Simulation summary

Q: What does LDA on r²SCAN+rVV10 geometries give for a free-standing (101) film of 6 cation layers cut from tetragonal (P42/nmc) Hf0.5Zr0.5O2 (indexed on a 3.6 × 3.6 × 5.2 Å cell, Hf and Zr in alternate planes, bare, doped with 2 Gd for Hf and 1 O vacancy per 45 Å² cell, dopants in the middle layers) (remark: not checked against measurements; the doped film is only metastable)?
A: The solution energy (taking up bixbyite Gd2O3 and giving off monoclinic HfO2) is -0.298 eV per Gd and the magnitude of the change on doping in the vacuum-level step is 0.44 eV.